DFT results

According to rev-vdW-DF2, CNH2 adsorbate on Al/Cu-terminated η2-CuAl(001) slab (axes b < c < a) has a shortest bond from adsorbate C to surface Al of 2.00 Å, a shortest bond from adsorbate C to surface Cu of 2.24 Å, a shortest bond from adsorbate N to surface Al of 2.03 Å, a C-N bond length within the adsorbate of 1.52 Å and a N-H bond length within the adsorbate of 1.03 Å.
According to rev-vdW-DF2, Sc(MeCp)3 adsorbed on Al/Sc-terminated Al3Sc(111) precovered with 15.3 Al per nm² (2.03 nm² cell) (remark: the surface itself rearranges) has a shortest bond from adsorbate C to surface Al of 2.22 Å, a longest Sc-C bond length within the adsorbate of 2.50 Å and a longest C-C bond length within the adsorbate of 1.50 Å.
According to rev-vdW-DF2, CH3CCHC(CH2)O adsorbed on Al-terminated Ni2Al3(10-11) has a shortest bond from adsorbate C to surface Al of 2.15 Å, a shortest bond from adsorbate O to surface Al of 1.97 Å, a longest C-C bond length within the adsorbate of 1.55 Å and a C-O bond length within the adsorbate of 1.35 Å.
At the rev-vdW-DF2 level, Al(CH3)3 adsorbed on an aluminum-terminated Al3Ta(110) slab precovered with 7.2 bromine atoms per nm² (supercell area of 1.4 nm²) (remark: the surface itself rearranges; the layer rearranges into a lower form than its reference; the layer has a lower arrangement that the search missed; may include a further rebuilding of the surface) shows a shortest bond from adsorbate C to surface Al of 2.10 Å and a longest Al-C bond length within the adsorbate of 2.17 Å.